First-principles data

Crystal	Theory	Remark	Ag–V pair migration energy along [1-210] (Ru sites) [eV]	Ag–V pair migration energy along [10-1-2] (Ru sites) [eV]
Ag diffusion along the (10-11)[1-210] symmetric tilt grain boundary in hcp Ru	RPBE	the same calculation in r2SCAN missed its lab check	2.00	2.59